DFT results

Calculations on TiAlC2 (P3m1) (on the lattice of WAlC2) with DFT-r2SCAN yield a ⟨dNN⟩ of 2.005 angstrom and an average of the 4 shortest interatomic distances from the Ti site of 2.025 angstrom.